perovskite BaSnO3, (001) film at +1% biaxial strain, space group P4/mmm / r2SCAN+rVV10 (remark: not checked against measurements) / strain energy relative to the unstrained cell: 14.1 meV per formula unit / mean in-plane stress σ<sub>∥</sub> (tension positive): 3.2 GPa